Compound, Case, Method, Remark, Result
slab of Si(100)-(2×1) with each dimer atom capped by one H and 6.8 caps per nm² subsequently exchanged for I, "recoil ejection of SiI from the surface, kick along the outward normal to the group SiI as a whole, which has 3 Si-Si bonds to the surface and whose Si lies 2.45 Å below the highest atom, 1.18 nm² cell at 0 K, one trajectory after a recoil of 27.43 eV, the departing fragment being the kicked atoms with any ligands that hung on them, less any that have broken away", r²SCAN molecular dynamics, -, magnetic moment within the departing fragment's atomic spheres at 67.3 fs 0.16 μB; magnetic moment within the departing fragment's atomic spheres at 77.73 fs 0.11 μB; magnetic moment within the departing fragment's atomic spheres at 88.36 fs 0.08 μB; magnetic moment within the departing fragment's atomic spheres at 134.21 fs 0.50 μB; magnetic moment within the departing fragment's atomic spheres at 147.35 fs 0.51 μB
reconstructed m-HfO2(001) (initially bare) with 11.4 per nm² of O→2 F substitutions, "recoil ejection of HfF from the surface, 20.23 eV recoil along the outward surface normal applied to HfF as a unit, bridging ligands included, 2 Hf-O, 4 Hf-F and 1 F-Hf surface bonds, Hf 1.22 Å beneath the topmost atom, 1.06 nm² supercell, T = 0 K, single MD trajectory, fragment taken as the kicked atoms with any ligands carried along, less any that detached", r²SCAN molecular dynamics, "may be off, as the trajectory didn't conserve energy well", magnetic moment within the departing fragment's atomic spheres at 349.18 fs 0.00 μB; magnetic moment within the departing fragment's atomic spheres at 391.96 fs 0.00 μB